TiNb3O6 [P6322] by r²SCAN → formation energy from the elements -2.7 eV per atom
Zn4Si10O23F2 [C2] by HSEsol → formation energy from the elements -2.7 eV per atom
CuPtO2 [Pmmm] by r2SCAN+U → formation energy from the elements -0.7 eV per atom
NiTe2 [Pnma] by r²SCAN → formation energy from the elements -0.2 eV per atom; vs experiment: NiTe2 (P-3m1): formation enthalpy -21 kcal/mol (298 K)
V4Be2C5 [P-3m1] by r²SCAN → formation energy from the elements -0.5 eV per atom
BaCaTaN3 [P21/c] by r²SCAN → formation energy from the elements -1.4 eV per atom
W3B5 [R32] by r²SCAN → formation energy from the elements -0.3 eV per atom
PbC2NH8I2Br [P1] by optB86b-vdW → formation energy from the elements -0.4 eV per atom
Ba3LaRuO6 [R-3c] by r²SCAN → formation energy from the elements -2.7 eV per atom
Gd5Sc3O12 [P-1] by r²SCAN → formation energy from the elements -3.7 eV per atom
LiCo2Ga3 [P-3m1] by r²SCAN → formation energy from the elements -0.2 eV per atom
Pt7Si4 [P-43m] by r²SCAN → formation energy from the elements -0.7 eV per atom
half-Heusler VCoSb by r²SCAN → formation energy from the elements -0.2 eV per atom
CrMoO6 [P21/c] by r²SCAN → formation energy from the elements -1.8 eV per atom
Cs2CdGeS4 [Pca21] by r2SCAN+rVV10 → formation energy from the elements -1.0 eV per atom
Cu4SnAs4P6 [R3m] by r²SCAN → formation energy from the elements -0.1 eV per atom
Pr2ZnGe4 [Pnma] by r²SCAN → formation energy from the elements -0.6 eV per atom
PrBiO3 [R3c] by r²SCAN → formation energy from the elements -2.4 eV per atom
Ca2ZrN2 [P-3m1] by r²SCAN → formation energy from the elements -1.4 eV per atom
HgZnBe2Te4 [Pc] by r2SCAN+rVV10 → formation energy from the elements -0.4 eV per atom
Hg3In6P5S4 [I-4m2] by r2SCAN+rVV10 → formation energy from the elements -0.3 eV per atom
RbTlAl2O4 [Pbca] by r²SCAN → formation energy from the elements -2.6 eV per atom
MgHf3N4 [P63/mmc] by r²SCAN → formation energy from the elements -1.8 eV per atom
TiNbVO6 [C2/m] by r²SCAN → formation energy from the elements -3.0 eV per atom